| formula | symmetry | functional | N(E) within ~0.2 eV of E$_{F}$ [states/eV per atom] | mean Fermi speed [10⁵ m/s] | DOS spin polarization near E$_{F}$ [%] | highest spin moment of any atom [μB] |
|---|---|---|---|---|---|---|
| MnRhPtGa | F-43m | r²SCAN-L | 0.416 | 5.289 | 4.77 | 3.863 |